Computed values

PBE+D3(BJ) run on MoNbS₄ (C2/m), sheet, layer count 1 finished: mean nearest-neighbor separation = 2.422 Å, distance between the outermost atomic planes = 3.140 Å, cell parameter a = 3.244 Å, unit-cell edge length b = 5.622 Å
DFT-PBEsol run on fluorite-type platinum dialuminide(111) surface, 10.2 Å slab finished: mean nearest-neighbor separation = 2.509 Å, vertical distance between the film's topmost and bottommost nuclei = 7.965 Å, separation of the closest pair of atoms = 2.485 Å
DFT-PBE run on Ga₅AlN₆(101̄0) surface (P31m), 14.4 Å slab finished: mean nearest-neighbor separation = 1.914 Å, vertical distance between the film's topmost and bottommost nuclei = 12.89 Å, separation of the closest pair of atoms = 1.848 Å
DFT-PBEsol run on ordered Sc₀.₅Al₀.₅N(112̄0) surface (P3m1), 8.3 Å slab finished: mean nearest-neighbor separation = 1.902 Å, vertical distance between the film's topmost and bottommost nuclei = 6.903 Å, separation of the closest pair of atoms = 1.811 Å